Computed values

According to rev-vdW-DF2, Cd2 F6 Zn1 (space group #71) (pressurized to 3 GPa) has a lattice constant a of 3.761 Å, a lattice constant b of 5.284 Å, a lattice constant c of 11.02 Å, a density of 6.132 g/cm³, a mean distance to the nearest neighbour of 2.213 Å and a shortest distance from F to its first shell of neighbours of 2.166 Å. According to SevenNet-l3i5 (machine-learned potential), ordered In<sub>0.5</sub>Ga<sub>0.5</sub>As<sub>0.75</sub>Sb<sub>0.25</sub> (space group #160) has an elastic constant C44 of 17.51 GPa, a Poisson's ratio (Hill average) of 0.314, a Vickers hardness (empirical estimate) of 3.003 GPa, a longitudinal speed of sound in a polycrystal of 3.738 km/s, a transverse speed of sound in a polycrystal of 1.948 km/s and an elastic Debye temperature of 212.8 K. According to DFT (PBE), stannite Cu<sub>2</sub>HgSiTe<sub>4</sub> has a formation energy of -0.1 eV per atom. At the DFT (PBE) level, a free-standing 2D crystal of Ga1 Na1 S1 Se1 (using the InGaSSe cell parameters) shows a density of states within about 0.2 eV of the Fermi level of 1.502 states/eV per atom.